Computed values

Within PBEsol ΔSCF on HSE06 geometries, an N atom (bonded to 1 C at 1.56 Å and 2 Si at 1.77 to 1.80 Å; bonded to the added C; 1.1 Å into the 4H-SiC from the interface) at C on Si's site (charge 0; 2.3 Å into the 4H-SiC from the interface) in a stack of nitrided 4H-SiC(11-20)/SiO2 stack (remark: atoms' shifts narrowly missed their lab check; one small model of the interface) is found to have a N 1s BE (vs. 4H-SiC VBM, calibrated to one measured line) of 397.21 eV.

Within r2SCAN ΔSCF on r2SCAN+rVV10 geometries, an N atom (in C8H24N4Zr; bonded to 2 C and Zr, and to Si of the surface; one of 2 alike) of reacted Zr(NMe2)4 (split into C4H12F2N2Zr (with F2 from the slab, with no bond to the surface) and 2 × C2H6N (on Si)) on Si(100)-(2×1), with one F on each dimer atom (coverage 0.85 per nm²) (remark: its lab check passed, but had no case like this; other products may be lower) is found to have a N 1s binding energy (referenced to the vacuum level of the adsorbate-free surface, calibrated to one measured line) of 404.45 eV.